Simulation summary

Task: estimate the GGA-PBEsol result for antifluorite Li₂Te.
Answer: direction-averaged hole mass mh (harmonic mean) 0.448 m0

Task: estimate the GGA-PBE result for cubic perovskite CsPbF₃.
Answer: direction-averaged hole mass mh (harmonic mean) 0.332 m0

Q: What does r2SCAN meta-GGA give for ordered MgS₀.₅Se₀.₅ [No. 123] (-1.5% [110] uniaxial strain)?
A: The direction-averaged hole mass mh (harmonic mean) is 0.458 m0, the ΔE vs. the undeformed cell is 1.721 meV/atom and the uniaxial stress σ (positive in tension) is -1.946 GPa.

Q: What does GGA-PBE give for MgZn₂O₃ [No. 36] (remark: doubtful)?
A: The direction-averaged hole mass mh (harmonic mean) is 0.814 m0.

Task: estimate the MS2 result for AgBi2S3Br [P21/m].
Answer: direction-averaged hole mass mh (harmonic mean) 0.541 m0

Q: What does GGA-PBE give for WO₃ [No. 129] (strained +1.5% in shear between [001] and [110]) (remark: doubtful)?
A: The direction-averaged hole mass mh (harmonic mean) is 1.689 m0.

Q: What does GGA-PBE give for RbLuTi₂O₆ [No. 38]?
A: The direction-averaged hole mass mh (harmonic mean) is 1.596 m0.

Q: What does GGA-PBEsol give for Ca₂SbI [No. 156] (remark: doubtful)?
A: The direction-averaged hole mass mh (harmonic mean) is 0.811 m0.

Q: What does GGA-PBEsol give for MgZn7S6Se2 [P3m1] (+1.5% biaxial strain in the (0001) plane)?
A: The direction-averaged hole mass mh (harmonic mean) is 0.400 m0, the ΔE vs. the undeformed cell is 3.739 meV/atom and the average in-plane normal stress (+ tensile, − compressive) is 2.038 GPa.

Q: What does LAK give for ordered Cs₀.₅K₀.₅Br₀.₅I₀.₅ [No. 99]?
A: The direction-averaged hole mass mh (harmonic mean) is 1.417 m0.

Q: What does GLLB-SC give for a sheet of GeSb₂STe₃ (remark: doubtful: the k-points may have missed a band edge, or a crossing of bands)?
A: The direction-averaged hole mass mh (harmonic mean) is 0.270 m0.

Q: What does r²SCAN+rVV10 give for cubic SrTiO₃ [No. 221] (+2% [110] uniaxial strain)?
A: The direction-averaged hole mass mh (harmonic mean) is 1.171 m0, the ΔE vs. the undeformed cell is 4.413 meV/atom and the uniaxial stress σ (positive in tension) is 5.929 GPa.

Q: What does GGA-PBE give for TiSiO4 [P2] (remark: doubtful)?
A: The direction-averaged hole mass mh (harmonic mean) is 2.314 m0.

Q: What does r2SCAN meta-GGA give for Pb2BiNbO6 [Amm2] (-1% biaxial strain in the (010) plane)?
A: The direction-averaged hole mass mh (harmonic mean) is 0.671 m0, the ΔE vs. the undeformed cell is 0.967 meV/atom and the average in-plane normal stress (+ tensile, − compressive) is -0.936 GPa.

Q: What does GGA-PBEsol give for BaAl₂ZrO₆ [No. 123] (remark: doubtful)?
A: The direction-averaged hole mass mh (harmonic mean) is 0.794 m0.

Q: What does GGA-PBE give for BaAl₂TiO₆ [No. 155]?
A: The direction-averaged hole mass mh (harmonic mean) is 1.000 m0.

Q: What does GGA-PBE give for ordered LiTa₀.₅Nb₀.₅O₃ [No. 148]?
A: The direction-averaged hole mass mh (harmonic mean) is 1.849 m0, the GH is 98.53 GPa, the E_VRH is 240.5 GPa, the single-crystal elastic constant C11 is 264.5 GPa and the single-crystal elastic constant C12 is 50.40 GPa.

Task: estimate the DFT-LDA result for LiInPBr [R3m] (remark: doubtful).
Answer: direction-averaged hole mass mh (harmonic mean) 0.352 m0

Q: What does GGA-PBE give for ordered AlTa₀.₅Nb₀.₅N₂O [No. 1] (+1% (001) biaxial strain) (remark: doubtful)?
A: The direction-averaged hole mass mh (harmonic mean) is 2.342 m0.

Q: What does GGA-PBEsol give for In₅YN₆ [No. 157] (remark: doubtful)?
A: The direction-averaged hole mass mh (harmonic mean) is 0.315 m0.

Task: estimate the vdW-DF result for PbZrN₂ [No. 129].
Answer: direction-averaged hole mass mh (harmonic mean) 0.281 m0

Q: What does GGA-PBEsol give for Li₂Sn₂O₅ [No. 37] (under uniaxial strain of +1.5% in the [010] direction, other dimensions fixed) (remark: doubtful)?
A: The direction-averaged hole mass mh (harmonic mean) is 3.394 m0.

Task: estimate the r2SCAN meta-GGA result for ordered In₀.₅Ga₀.₂₅Al₀.₂₅As₀.₅P₀.₅ [No. 25].
Answer: direction-averaged hole mass mh (harmonic mean) 0.197 m0

Task: estimate the mBJ result for NiO [R-3m] (remark: doubtful).
Answer: direction-averaged hole mass mh (harmonic mean) 1.329 m0
When NiO (rocksalt, Fm-3m) is measured, the hole mass is 6 m_e.

Task: estimate the GGA-PBEsol result for ordered RbTa₀.₅Nb₀.₅O₃ [No. 6] (keeping the K₂TaNbO₆ lattice) (remark: doubtful).
Answer: direction-averaged hole mass mh (harmonic mean) 1.447 m0

Task: estimate the GGA-PBE result for β-TaNO [No. 14] (+3% [100] uniaxial strain) (remark: doubtful).
Answer: direction-averaged hole mass mh (harmonic mean) 1.163 m0

Q: What does r²SCAN+D3(BJ) give for InPS₂Te₂ [No. 5] (-3% biaxial strain in (001), no Poisson relaxation) (remark: doubtful)?
A: The direction-averaged hole mass mh (harmonic mean) is 0.325 m0.

Task: estimate the r2SCAN meta-GGA result for K6NbVSe8 [R3].
Answer: direction-averaged hole mass mh (harmonic mean) 1.199 m0

Task: estimate the GGA-PBEsol result for GeSiO4 [C2] (+3% uniaxial strain along [001]) (remark: doubtful).
Answer: direction-averaged hole mass mh (harmonic mean) 3.626 m0

Task: estimate the GGA-PBEsol result for ordered Cd₀.₅Zn₀.₅Se [No. 186] (-1.5% (0001) biaxial strain).
Answer: direction-averaged hole mass mh (harmonic mean) 0.187 m0, ΔE vs. the undeformed cell 3.881 meV/atom and average in-plane normal stress (+ tensile, − compressive) -1.514 GPa

Task: estimate the PBEsol+D3(BJ) result for Li4SrN2 [I41/amd].
Answer: direction-averaged hole mass mh (harmonic mean) 4.180 m0

Q: What does GGA-PBE give for PdSeO₄ [No. 15]?
A: The direction-averaged hole mass mh (harmonic mean) is 3.542 m0.